First-principles data

With HISS, we obtain for ordered Cd₀.₅Hg₀.₅S (#160) (3 GPa) a lowest ω_opt(Γ) (< 0 if imaginary) of 23.04 cm⁻¹.

Calculations on silver chloride (#186) with vdW-DF3-opt1 yield a lowest ω_opt(Γ) (< 0 if imaginary) of 25.37 cm⁻¹.

Calculations on CsGaGeSeS₃ (#1) with DFT (PBEsol) yield a lowest ω_opt(Γ) (< 0 if imaginary) of 40.64 cm⁻¹, an average high-frequency dielectric constant of 5.872 and a mean long-wavelength refractive index of 2.423.

With PET-OMAD-S+D3(BJ) (machine-learned potential), we obtain for ScSI (#166) a lowest ω_opt(Γ) (< 0 if imaginary) of 56.72 cm⁻¹.